Computed values

At the r2SCAN level, a (111) slab of cubic ZrOS (3 O termination above Zr, from the bulk band edges) shows an electron affinity χ of 3.5 eV. According to HSE06, a (010) slab of RuBaO4 (space group P21/c, No. 14) (a half-occupied layer of O termination above O, BaRuO, O, O, BaRuO, O, 2 O and O, from the bulk band edges) has an electron affinity χ of 3.7 eV. According to HSE06, a (011) slab of NiInB2O6 (space group P-1, No. 2) (O termination above O and NiInB2O2, from the bulk band edges) has an electron affinity χ of 6.5 eV. At the HSE06 level, a (011) slab of SrCuO4 (space group P-1, No. 2) (O termination above SrO, from the bulk band edges) shows an electron affinity χ of 3.9 eV. According to HSE06, the (021) surface of C10H14CdN4O4 (space group P-1) (ending in N over H, from the bulk band edges) has an electron affinity χ of 1.3 eV. According to HSE06, a (010) slab of InZnON (space group Pmc21, No. 26) (InO termination above ZnN, from the bulk band edges) has an electron affinity χ of 4.3 eV. According to r2SCAN, the (100) surface of AgBF4 (space group Pnma) (ending in F over 2 F (out of 3 F), B, F (out of 3 F), Ag and F, from the bulk band edges) has an electron affinity χ of 5.5 eV. At the HSE06 level, the (100) surface of InBF4 (space group Pnma) (ending in F (out of BF) over B (out of BF) and 2 F, from the bulk band edges) shows an electron affinity χ of 2.8 eV.